According to r2SCAN, Ag$_{4}$Ge$_{2}$S$_{4}$TeSe in Cm has an energy of mixing from Ag2GeS2Se and Ag2GeS2Te in the Cmc21 structure of 3.230 meV/atom.